First-principles data

At the r2SCAN level, an In–Y defect pair (In_Hf–Y_Hf) in monoclinic HfO₂ [P2₁/c] (remark: the host may rearrange around In_Hf–Y_Hf(0)) shows a metastable (0/−1) CTL above the VBM of 0.45 eV.